Computed values

Crystal & Space group & Case & Method & Remark & Result \\
\hline
TaHf2TiSe8 & P2/m, monoclinic & tellurium on the selenium site (Te_{Se}) (site 2 of 4), 1 in 16 & rVV10 & - & density of states within about 0.4 eV of the Fermi energy 0.392 states/eV per atom \\
GaAg2Ca(10-10) surface & R-3m, rhombohedral & 5.2 Å film & DFT-PBEsol & - & calculated VBM–CBM gap 0.00 eV \\
scheelite-type barium tungstate & - & rubidium on the barium site (Rb_{Ba}), 1 in 4 & RS-DDH & doubtful: the k-mesh, or the interpolation on it, may be too coarse & calculated largest gap near E_F 5.893 eV; calculated E_LUMO − E_HOMO 1.103 eV \\
Rh2Ti2Y & I4/mmm, tetragonal & - & DFT-r2SCAN & - & mean atomic volume 19.0 Å3/atom \\
TaOCl2Br & C2/m, monoclinic & tellurium on the chlorine site (Te_{Cl}) (2-fold site), 1 in 12 & r2SCAN+rVV10 & - & substitutional energy 2.93 eV \\
GdCuIn & P-62m & (10-10) surface, 19.2 Å film & DFT-r2SCAN & - & density of states within about 0.2 eV of the Fermi energy 0.582 states/eV per atom; near-E_F spin polarization 13.20 %; maximum spin magnetic moment on a single atom 7.389 μB \\
NbTi2B4 & Immm, orthorhombic & zirconium on the niobium site (Zr_{Nb}), 1 in 5 & DFT-PBEsol & - & substitutional energy -0.01 eV \\
Sc2YN3(100) surface & Pmmn, orthorhombic & 6.5 Å film & DFT-PBEsol & - & EA 2.29 eV \\
IrSc3O6 & R-3, rhombohedral & yttrium on the scandium site (Y_{Sc}), 1 in 12 & DFT-r2SCAN & - & substitutional energy 0.10 eV \\
Ga2BaGe2 & Cmcm, orthorhombic & - & r2SCAN+D3(BJ)+SOC & doubtful: it includes the strain energy of another functional's geometry & formation energy -0.48 eV/atom \\
InTi2N(11-20) surface & R3m, rhombohedral & 6.1 Å film & DFT-r2SCAN & - & γ_surf 1.85 J/m2 \\
RhIr9Nb2 & P4/mmm, tetragonal & - & DFT-HSE06 & - & density of states within about 0.4 eV of the Fermi energy 0.569 states/eV per atom; shear modulus (VRH average) 226.3 GPa; aggregate Young's modulus Y (VRH) 560.4 GPa; c11 593.6 GPa; c12 237.0 GPa; c13 235.9 GPa \\
Mo3Ti2(100) surface & C2/m, monoclinic & 12.7 Å film & WC & - & calculated VBM–CBM gap 0.00 eV \\
SrMg2Ag4 & I4/mmm & (100) surface, 3.6 Å film & DFT-r2SCAN & - & work function φ 4.23 eV \\
ScAcO3 & R-3c, rhombohedral & neutral oxygen vacancy defect (Vac_{O}), 40-atom cell, from the pure elements & GAM & doubtful: it includes the strain energy of another functional's geometry & defect formation energy 5.62 eV \\
Al5NAs4 & Cm, monoclinic & - & HISS & - & calculated smallest direct gap 1.776 eV \\